Computed values

According to DFT (PBEsol), CaSr2Cl6 (C2/m, No. 12) has a K_0 of 16 GPa.
At the OFR2 level, Cr2Rh3 (I4/mmm) (+2.25% shear strain between [110] and [001]) shows a DOS near E_F (about ±0.2 eV) of 0.982 states/eV per atom.
According to HSE06 hybrid DFT, TaAuF6 (P4_2/mcm, No. 132) has a volume per atom of 16 Å³/atom.
According to HSE06 hybrid DFT, BaTi4O9 (BT4) (Pmmn, No. 59) has a calculated energy gap of 4.4 eV. Measurements on it find a band gap of 3.7 eV.
According to HSE06 hybrid DFT, CdGa4P4S (R3m) (+1.5% biaxial strain in the (10-10) plane, other dimensions held) has a calculated energy gap of 2.1 eV.
At the M11 level, C7Br9N (Fdd2, No. 43) shows a calculated min. direct gap of 8.592 eV.
At the HSE06 hybrid DFT level, A15 PtMo3 (remark: doubtful) shows a DOS near E_F (about ±0.2 eV) of 0.684 states/eV per atom.
At the PET-OMat-S (machine-learned potential) level, W2Al3C5 (R-3m) shows a K_0 of 232 GPa.
At the HSE06 hybrid DFT level, WMg3N4 (C2/m, No. 12) shows a calculated energy gap of 3.0 eV.
At the GW (G0W0 from r2SCAN) level, AlGaY4N6 (C2/m, No. 12) shows a calculated energy gap of 1.7 eV.
According to r2SCAN+D3(BJ), C32H34N2O2S2 (P-1, No. 2) (pressure: 1.5 GPa) has a lowest Γ-point phonon frequency excluding acoustic modes (imaginary reported as negative) of 40.25 1/cm.
According to r2SCAN meta-GGA, Al8Ni2Co (P-1, No. 2) has a K_0 of 100 GPa.